* gaseous SeH(vinyl), name: hydrido(vinyl)selenium: r2SCAN-D4//ωB97X-D3(BJ) (remark: not checked against measurements; the ion is at best metastable) adiabatic electron affinity -0.58 eV, anion vertical detachment energy 1.20 eV
* Mn at the Σ19 (331)[1-10] symmetric tilt grain boundary in fcc Cu, substituting for Cu on the boundary plane, one solute atom per 1.11 nm²: r2SCAN (remark: this method missed its lab check) segregation energy from a substitutional site in bulk Cu (negative if bound) -0.13 eV
* Ni<sub>2</sub>Al<sub>3</sub> in P-3m1, off-stoichiometric, +0.2 at.% Ni: RPBE + transition-state theory with r2SCAN vibrations (remark: the same calculation in r2SCAN missed its lab check on diffusion in compounds; leaves out a mechanism that could be faster; a lower path may exist) Arrhenius activation energy at 300 °C of the net-transport (not tracer) diffusivity of Al (in the basal plane) 2.86 eV, log10 of the net-transport (not tracer) diffusivity of Al in cm²/s at 100 °C (in the basal plane) -41.1, log10 of the net-transport (not tracer) diffusivity of Al in cm²/s at 300 °C (in the basal plane) -27.6, log10 of the net-transport (not tracer) diffusivity of Al in cm²/s at 400 °C (in the basal plane) -23.8
* SiOCH model surface of methylated a-SiO<sub>2</sub> (2.8 Si-CH<sub>3</sub>/nm², 1.4 OH/nm²), isopropoxodimethylaluminium adsorbed, 1.45 nm² periodic slab, gas held at 10 Pa: transition-state theory on HSE06-D3(BJ)//r2SCAN+rVV10 (remark: not checked against measurements; one patch of a glass that a learned potential made; the slab may have a lower form) log10 of the equilibrium fractional coverage by the intact molecule, ignoring reactions (250 °C) -4.6